According to DFT (PBEsol), a cluster of 3 Ag atoms on the clean (100) surface of distorted cubic TaN (minimum-energy piled-up or vertical arrangement) (remark: a soft, vacancy-free slab, unlike the real crystal) has a minimum Ag-Ag interatomic distance in the cluster of 2.58 Å, a distance to the nearest surface N atom of 2.22 Å, a sum of the Bader charges of the cluster atoms of -0.36 e, a cluster net spin magnetic moment from Hirshfeld analysis of 0.0 μB and a cluster–support adhesion energy, E_adh (gas-phase cluster fixed in the adsorbed geometry as reference, positive for binding) of 3.04 eV.
At the r2SCAN+rVV10 level, a 6-atom Ag cluster on Ru(0001) (lowest flat-lying form) (remark: the program warned about an electronic state) shows a minimum Ag-Ag interatomic distance in the cluster of 2.82 Å, a distance to the nearest surface Ru atom of 2.72 Å, a sum of the Bader charges of the cluster atoms of -0.09 e, a cluster net spin magnetic moment from Hirshfeld analysis of 0.0 μB and a cluster–support adhesion energy, E_adh (gas-phase cluster fixed in the adsorbed geometry as reference, positive for binding) of 10.18 eV.